First-principles data

Within DFT (PBEsol), a (111)-oriented NbMo surface (#227) (11.1 Å film) (remark: doubtful) is found to have a density of states within about 0.2 eV of the Fermi energy of 0.824 states/eV per atom.
Within DFT (PBEsol), a (100)-oriented RhGeO₄ surface (#65) (12.6 Å film) is found to have a surface energy per unit area of 1.01 J/m^2.
Y₂FeRu₃As₂P₂ (#5) was studied in DFT (r2SCAN), where its atomic volume equals 16.1 Å^3/atom.
Y₅FeTe₄ (#87) was studied in DFT (PBEsol), where its density of states within about 0.4 eV of the Fermi energy equals 0.664 states/eV per atom.
Within DFT (PBEsol), the point defect Ni_Ge in zirconium germanate (ZrGeO₄) (#88) (1 in 4) is found to have a net μ_spin per cell of 2 μB and a maximum local spin moment of 1.166 μB.
Within HSE06+D3(BJ), Ce₂GeBr₂ (#164) is found to have a magnetic moment of 0.40 μB/atom.
Within hybrid DFT (HSE06), the (010) facet of strontium metatantalate (SrTa₂O₆) (#12) (5.8 Å film) is found to have a surface energy per unit area of 0.94 J/m^2.
The neutral point defect Ni_Ru in RuCoNiAl (#119) (32-atom cell, from the pure elements) was studied in hybrid DFT (HSE06) (remark: doubtful: it includes the strain energy of another functional's geometry), where its ΔEf equals 0.20 eV.
Within r²SCAN+D3(BJ), the neutral point defect Sc_Sr in Sr₂ScRuO₆ (#148) (30-atom cell) (remark: not the ground state) is found to have a theoretical max. energy gap near EF of 1.093 eV and a theoretical energy separation between the highest filled and lowest empty states of 0.000 eV.
TaNb2Mo13 (P4/mmm) was studied in r²SCAN+D3(BJ)-ATM, where its mixing enthalpy with respect to Pm-3m Nb₃Mo₁₃ and Pm-3m Ta₃Mo₁₃ equals -0.059 meV atom⁻¹.
Na4SeS3 (P3m1) was studied in RS-DDH, where its theoretical bandgap energy equals 2.55 eV.
Within vdW-DF-C09, the point defect B_Si in lanthanum oxyorthosilicate (La₂SiO₅) (#14) (1 in 4) is found to have a net μ_spin per cell of 1 μB and a maximum local spin moment of 0.579 μB.